{"formula": "orthorhombic K₂AgLiTeSe", "sg": "I2₁2₁2₁", "xc": "r²SCAN", "computed smallest direct gap [eV]": 1.725}
{"formula": "Sr2PtO4", "sg": "Cmmm", "xc": "PBE0-1/3", "computed smallest direct gap [eV]": 4.527}
{"formula": "tetragonal CuAgB₂S₄", "sg": "I-4", "case": "+2.4% biaxial strain in the (100) plane", "xc": "HSE06", "computed smallest direct gap [eV]": 3.166, "energy relative to the unstrained cell [meV/atom]": 8.011, "mean in-plane stress, positive in tension [GPa]": 3.470}
{"formula": "orthorhombic YGaAl₂N₄", "sg": "Pmm2", "case": "+3.6% uniaxial strain along [010]", "xc": "DD-r²SCANH", "computed smallest direct gap [eV]": 4.038}